DFT results

We ran r2SCAN+U on NiPd2O3 (Pm, No. 6) and found that its formation energy is -0.76 eV/atom.
When NiFe2Cl6 (I-42d, No. 122) is calculated with r2SCAN+U+rVV10, the formation energy is -1.15 eV/atom.
When Y2Te2S (Pbcn) is calculated with r2SCAN+rVV10, the formation energy is -1.87 eV/atom.
When FeV(BO3)2 (P2/c) is calculated with r2SCAN+U, the formation energy is -2.42 eV/atom.
When Cu2ZnSiO4 (I-42m, No. 121) is calculated with r²SCAN, the formation energy is -1.58 eV/atom.
When SrHf2O5 (Immm, No. 71) is calculated with r²SCAN, the formation energy is -3.53 eV/atom.
We ran r2SCAN+U on CrV3O6 (Ia-3, No. 206) and found that its formation energy is -2.48 eV/atom.
We ran r²SCAN on CoPd2Au6Zn9 (P-31m, No. 162) and found that its formation energy is -0.27 eV/atom.